NaAgCo2O4 (space group C2/m), (010) surface, 4.3 Å film by DFT-PBE => surface formation energy 1.32 J/m²
GeSiCSn(112̄0) surface (space group #160), 3.7-Å-thick slab by DFT-PBEsol => surface formation energy 0.93 J/m²
Mg₂GeSiO₆ (space group #146), neutral silicon-on-germanium antisite defect (SiGe), 40-site supercell, all Δμ = 0 relative to the elemental phases by SevenNet-0 (machine-learned potential) => defect formation energy -2.80 eV
In₃AlO₆ (space group #146), neutral indium-on-aluminum antisite defect (InAl), 40-atom host supercell by DFT (LDA) => theoretical maximum bandgap in the neighbourhood of the Fermi energy 1.842 eV, theoretical energy separation between the highest filled and lowest empty states 1.842 eV
MgLiBi (space group F-43m), (110) surface, 4.6 Å film by PET-OMat-S (machine-learned potential) (remark: doubtful: the cells may differ in a second way, such as a distortion that only some of them made, so their differences needn't come from the stated change) => surface formation energy 0.18 J/m²
Y4AlGaN6 (space group R3) by PET-OMat-S+D3(BJ) (machine-learned potential) => bulk modulus B0 124 GPa
Na₂MnCl₄(010) surface (space group #55), 11.7-Å-thick slab by revPBE => net magnetic moment μ 0.71 μB/atom
Al₄BSb₅(100) surface (space group #44), 4.2-Å-thick slab by DFT-PBE => theoretical Eg 1.28 eV
Si₃C (space group #160) by DFT (LDA) => N(E) within ~0.2 eV of EF 0.189 states/eV per atom, mean carrier speed at the Fermi energy 6.450 10⁵ m/s
ZnTe(110) surface, 10.9-Å-thick slab by PBE0@PBE => conduction band minimum below the vacuum level 2.97 eV; vs measured: ZnTe (F-43m): electron affinity 3.5 eV (approximate value)
w-BN (space group P63mc) by GW (G0W0@PBE) => theoretical Eg 6.73 eV; vs measured: BN (hexagonal, P63/mmc): band gap 5.9 eV (direct)
MnP-type NiSi by DFT-PBE => N(E) within ~0.4 eV of EF 0.286 states/eV per atom
Zn₅Se₂Te₃ (space group #8), substitutional gallium on the zinc site (GaZn) (site 1 of 5), sublattice concentration 1/15 by PET-MAD-S 1.6 (machine-learned potential) => substitutional energy 0.58 eV
Cs₂Zn₂B₂As₃PO₁₆ (space group #1) by DFT-PBE => theoretical Eg 3.98 eV
rhombohedral BiAlO₃(112̄0) surface (space group #161), 8.1-Å-thick slab by DFT-PBE => ionization potential (IP) 5.27 eV
SiGe (space group #156) by DFT-PBEsol => theoretical maximum bandgap in the neighbourhood of the Fermi energy 0.388 eV, theoretical energy separation between the highest filled and lowest empty states 0.388 eV; vs measured: Si0.5Ge0.5 (alloy, amorphous): optical gap 1.45 eV (film, hydrogenated a-Si,Ge:H, about 50 at.% Ge, glow discharge, Tauc plot)
rutile IrO₂, neutral vacant oxygen site (VO), 24-atom supercell, Ir-rich conditions by SevenNet-0 (machine-learned potential) => defect formation energy 1.95 eV
NbSnS4 (space group P-3m1), Sb substituting for S (next to 3 Nb), 25% Sb by LDA (VWN) => N(E) within ~0.4 eV of EF 0.379 states/eV per atom
CsSn2Cl5 (space group I4/mcm) by SCAN (remark: doubtful: it includes the strain energy of another functional's geometry) => formation enthalpy -1.46 eV/atom
Ti₂MnCo (space group #123) by DFT (r2SCAN) (remark: doubtful: it includes the strain energy of another functional's geometry) => formation enthalpy -0.31 eV/atom
InGaAl₂As₂Sb₂ (space group #6), biaxially strained by +1.2% in the ordered crystal's own (001) plane by r2SCAN+D3(BJ) => theoretical energy separation between the highest filled and lowest empty states 0.043 eV
Ge₃Si (space group #156), neutral vacant germanium site (VGe) (site 9 of 9), 36-atom supercell, Si-rich conditions by PET-OMat-S (machine-learned potential) => defect formation energy 2.46 eV
Si(111) surface, H-terminated 15.7 Å slab by DFT-PBE => conduction band minimum below the vacuum level 3.84 eV
InCu3O2 (space group R-3m), neutral Cu vacancy, 24-atom cell by DFT-PBE => N(E) within ~0.4 eV of EF 0.163 states/eV per atom